revTPSS gives NaRhSe2 (space group R3m) a hole mass (harmonic mean over directions) of 1.650 m_e.